* CaLa₂Pd (Pnma, #62): PET-OMAD-S (machine-learned potential) lowest optical phonon at the zone centre (negative if imaginary) 38.18 cm⁻¹